DFT results

Formula; Space group; Functional; Remark; Result
Pb3TiO6; Pm; r2SCAN meta-GGA; without LO-TO splitting; highest phonon wavenumber at q = 0 (without LO–TO splitting) 867 1/cm
Zr3Ti3MoSb2; P-62m; r2SCAN meta-GGA; the magnetic order is undecided; "maximum local magnetic moment 0.39 μ_B; spontaneous magnetization 0.00 T; magnitude of the spin polarization at the Fermi level 0.0 %; energy advantage of parallel spin alignment over the best alternative arrangement -1.4 meV per magnetic atom"